{"formula": "polar orthorhombic (Pca21) ZrO2 with Be on 6.25% of the cation sites and compensating vacancies on 3.12% of the O sites", "case": "stress-free, one quasi-random Zr30Be2O62 cell, single domain, axis 1 the long one and 3 along the polarization as counted from fluorite", "xc": "r2SCAN+rVV10", "remark": "not checked against measurements", "e33 [C/m2]": -0.95, "e31 [C/m2]": -1.14, "e32 [C/m2]": -1.29, "e15 [C/m2]": -0.16, "e24 [C/m2]": 0.58}
{"formula": "Al3Sc", "sg": "Pm-3m", "case": "substrate-free layer, 1.18 nm thick, parallel to the (111) plane, 5-atomic-layer slab, ordered F adsorption on the top side at a coverage of 3.5 × 10¹⁴ atoms/cm², conduction along [1-21] at 300 K", "xc": "PBEsol on rescaled r2SCAN geometries", "remark": "not checked against measurements", "ballistic conductance per width G/W at -0.2 eV relative to the Fermi level [G₀/nm]": 5.41, "ballistic conductance per width G/W at -0.1 eV relative to the Fermi level [G₀/nm]": 4.21, "ballistic conductance per width G/W at +0.1 eV relative to the Fermi level [G₀/nm]": 4.79, "ballistic conductance per width G/W at +0.2 eV relative to the Fermi level [G₀/nm]": 5.04}